Simulation summary

According to DFT-r2SCAN, near-interfacial O_i defect in an a-La2O3/a-SiO2 stack (2.0 Å into the amorphous SiO2 from interface 1, bonded to 1 La + 1 O + 1 Si at charge 0, bonded to 2 Si at charge -2, Fermi level at the VBM of amorphous La2O3, against O2 molecules) (remark: one site in one model; includes a wider rearrangement of the stack; not checked against measurements) has a formation energy of the -2 charge state of 1.58 eV.

At the DFT-HSE06 level, V_Ge near the SiO2/Si0.5Ge0.5(001) interface with Si0.5Ge0.5 coherently strained to Si (interface 2, 9.1 Å into the Si0.5Ge0.5, site coordinated by 2 Ge and 2 Si, Fermi level at the valence-band maximum of Si0.5Ge0.5, relative to Ge) (remark: one site in one model; not converged with the cell's size; not checked against measurements) shows a formation energy of the -1 charge state of 3.60 eV.

At the optB88-vdW//rev-vdW-DF2 level, SiH2I adsorbed on Si-terminated CoSi2(111) precovered with 1.8 PF3 per nm² (1.12 nm² cell) (remark: the same calculation in rev-vdW-DF2 missed its lab check on clean surfaces) shows a formation energy referenced to gas-phase SiH4, HI and H2 of -1.76 eV and a ΔE_ads relative to the clean surface (positive = weaker adsorption) of 0.01 eV.

According to HSE06+D3(BJ), Mo_Al near the a-Al2O3/monolayer MoS2 interface (2.3 Å into the amorphous Al2O3 from interface 1, at a site bonded to 4 O, Fermi level at the VBM of monolayer MoS2, against bcc Mo and fcc Al) (remark: one site in one model; a hybrid's energy for a metal is a doubtful reference; not checked against measurements) has a formation energy of the +1 charge state of 3.20 eV and a formation energy of the 0 charge state of 5.70 eV.

At the HISS level, a near-interface Si vacancy in SiO2/Si0.75Ge0.25(110) with the Si0.75Ge0.25 strained to match Si (distance 2.6 Å into Si0.75Ge0.25 from interface 2, 2 Ge + 2 Si coordinated site, E_F at VBM of Si0.75Ge0.25, elemental Si reference) (remark: one site in one model; includes a wider rearrangement of the stack; not checked against measurements) shows a formation energy of the 0 charge state of 3.98 eV.

According to rev-vdW-DF2, Ir(ads) on Ir(211) (O precoverage: 3.7 atoms per nm²) (A = 1.09 nm²) (remark: this method missed its lab check on clean surfaces) has a formation energy relative to Ir(s) of 0.72 eV and a ΔE_ads relative to the clean surface (positive = weaker adsorption) of 0.20 eV.

At the optB88-vdW//rev-vdW-DF2 level, CH2CH2I on Mo(110) with 3.6 preadsorbed PF3 per nm² (A = 1.12 nm²) (remark: the same calculation in rev-vdW-DF2 missed its lab check on clean surfaces) shows a formation energy referenced to gas-phase CH4, HI and H2 of -0.24 eV.

According to DFT-HSE06, interstitial O at the interfaces of SiO2 on both polar surfaces of GaN (0.1 Å into the GaN from interface 1, the Ga face, (0001), of GaN against SiO2, bonded to 2 Si at charge 0, bonded to 2 Ga at charge -2, Fermi level at the VBM of GaN, against O2 molecules) (remark: one site in one model; the defect moves or rebonds away from this site; not checked against measurements) has a formation energy of the 0 charge state of 0.19 eV.

At the r2SCAN+rVV10//rev-vdW-DF2 level, SiH3SiHSiH3 on Si-terminated Mo3Si(110) with a preadsorbed PF3 density of 3.7 × 10¹⁴ cm⁻² (A = 1.35 nm²) (remark: the same calculation in rev-vdW-DF2 missed its lab check on clean surfaces; the layer rearranges into a higher form than its reference, and a lower one may exist) shows a formation energy w.r.t. SiH4(g) + H2(g) of -1.23 eV.

At the r2SCAN+rVV10//rev-vdW-DF2 level, SiHI2(ads) on Si-terminated t-WSi2(112) (F precoverage = 14.5 nm⁻²) (A = 1.24 nm²) (remark: the same calculation in rev-vdW-DF2 missed its lab check on clean surfaces; the surface itself rearranges; the layer rearranges into a higher form than its reference, and a lower one may exist; the layer has a lower arrangement that the search missed; may include a further rebuilding of the surface) shows a formation energy referenced to gas-phase HI, SiH4 and H2 of -2.44 eV.

According to rev-vdW-DF2, the SiHCl2 adsorbate on the CoSi(100) slab with mixed Co–Si termination and a pre-existing adlayer of 4.3 PF3 units per nm² (A = 1.17 nm²) (remark: this method missed its lab check on clean surfaces) has a formation energy referenced to gas-phase HCl, SiH4 and H2 of -2.36 eV and a ΔE_ads relative to the clean surface (positive = weaker adsorption) of 0.75 eV.

At the optB88-vdW//rev-vdW-DF2 level, COH on η2-CuAl(001) with mixed Al/Cu termination (cell axes ordered b < c < a) (remark: the same calculation in rev-vdW-DF2 missed its lab check) shows a formation energy referenced to gas-phase CH4, H2O and H2 of 2.42 eV.

According to DFT-r2SCAN, an O monovacancy near the interface of Al2O3-capped, In-terminated InP(001) (0.7 Å into the amorphous Al2O3 from interface 2, the lower cation-terminated (001) face of InP against Al2O3, at a site bonded to 2 Al + 1 In, Fermi level at the VBM of InP, against O2 molecules) (remark: one site in one model; a lower structure may be missing; not checked against measurements) has a formation energy of the +2 charge state of 5.30 eV.

At the DFT-HSE06 level, oxygen vacancy in 4:1:1 amorphous In-Ga-Sn oxide (In:Ga:Sn cation ratio) (average over sites, Fermi energy at the conduction band bottom, with respect to ½O2) (remark: a learned potential made the glass; not checked against measurements) shows an energy required to form the defect in charge state +2 of 2.25 eV.

At the r2SCAN+rVV10//rev-vdW-DF2 level, CH3CCHC(CH2)O adsorbed on the (010) surface of NiSi with mixed Ni/Si termination (lattice parameters b < a < c) (remark: the same calculation in rev-vdW-DF2 missed its lab check) shows a formation energy referenced to gas-phase CH4, H2O and H2 of 3.72 eV.

According to rev-vdW-DF2, Al(C2H5)F adsorbed on Al-terminated D023-ZrAl3(110) (remark: this method missed its lab check) has an E_f (vs. Al(s), CH4(g), HF(g), H2(g)) of -1.19 eV.

According to optB88-vdW//rev-vdW-DF2, RuCp adsorbed on Al/Ru-terminated RuAl(110) (remark: the same calculation in rev-vdW-DF2 missed its lab check) has a formation energy, ΔE_form, using solid Ru, CH4 gas and H2 gas as references of 4.86 eV.

At the DD-PBE0 level, interstitial fluorine in amorphous indium gallium zinc oxide (In:Ga:Zn = 1:4:1) (site where it relaxes to a fluoride ion in charge state -1, F coordinated to two Ga atoms at 1.84 and 2.19 Å, E_F at the CBM, relative to ½F2) (remark: a learned potential made the glass; not checked against measurements; one site in one model; includes a lasting rearrangement of the glass) shows an energy required to form the defect in charge state -1 of -3.74 eV.

At the rev-vdW-DF2 level, SiH3SiH2SiH2(ads) on Si-terminated t-MoSi2(112) (I precoverage = 5.6 nm⁻²) (A = 1.24 nm²) (remark: this method missed its lab check on clean surfaces; the surface itself rearranges; the layer rearranges into a higher form than its reference, and a lower one may exist; the search may have missed a lower arrangement of the layer) shows a formation energy w.r.t. SiH4(g) + H2(g) of -0.08 eV and a ΔE_ads relative to the clean surface (positive = weaker adsorption) of 0.95 eV.

At the optB88-vdW//rev-vdW-DF2 level, Ru(Me-amd)(CO)2 adsorbed on Ru(10-15) precovered with 17.7 Si per nm² (1.69 nm² cell, Me-amd: N,N'-dimethylacetamidinate) (remark: the same calculation in rev-vdW-DF2 missed its lab check on clean surfaces; the surface itself rearranges; the layer rearranges into a lower form than its reference; the layer is metastable) shows a ΔE_f (vs. Ru(s), CH4(g), NH3(g), H2O(g), H2(g)) of 4.98 eV and a ΔE_ads relative to the clean surface (positive = weaker adsorption) of 1.22 eV.

According to DFT-r2SCAN, Hf on Si's site near the interface of Hf0.5Zr0.5O2/SiO2 on Si(001) (1.5 Å into the amorphous SiO2 from interface 2, the first interface of SiO2 with Hf0.5Zr0.5O2, at a site bonded to 4 O, Fermi level at the VBM of Si, against hcp Hf and Si) (remark: one site in one model; not checked against measurements) has a formation energy of the 0 charge state of -1.12 eV.

According to DFT-HSE06, interstitial H close to the interface of Al2O3 on the In-terminated (001) surface of InAs (1.0 Å into the InAs from interface 2, the lower cation-terminated (001) face of InAs against Al2O3, bonded to 1 O at charge +1, bonded to 1 In at charge -1, Fermi level at the VBM of InAs, against H2 molecules) (remark: one site in one model; not converged with the cell's size; its depth differs with its charge; not checked against measurements) has a formation energy of the -1 charge state of 1.53 eV.

At the DFT-r2SCAN level, near-interfacial O_i defect in an a-ZrO2/a-Al2O3 stack (2.7 Å into amorphous ZrO2 from interface 1, bonded to 1 Al + 1 O at charge +2 and to 3 Al at charge -2, E_F at the VBM of amorphous ZrO2, vs O2 molecules) (remark: one site in one model; the defect moves or rebonds away from this site; not checked against measurements) shows a formation energy of the 0 charge state of 0.83 eV.

At the DFT-HSE06 level, interstitial O near the interface of amorphous Al2O3 on amorphous SiO2 (0.1 Å into the amorphous SiO2 from interface 2, bonded to 1 Al + 1 O at charge +1, bonded to 3 Al at charge -2, Fermi level at the VBM of amorphous Al2O3, against O2 molecules) (remark: one site in one model; not checked against measurements) shows a formation energy of the 0 charge state of 0.83 eV, a formation energy of the -1 charge state of 2.76 eV and a formation energy of the -2 charge state of 4.00 eV.